Computed values

crystal, system, method, remark, "minimum formation energy across sites in the -1 charge state, excluding non-hydride configurations at -1 [eV]"
"H at an interstitial site in low-density amorphous InGaZnO4, ρ = 5.24 g cm⁻³", "N = 168 atoms, sample 6, EF − E_CBM = 0, with respect to ½H2", hybrid DFT (HSE06), a learned potential made the glass; not checked against measurements, 0.23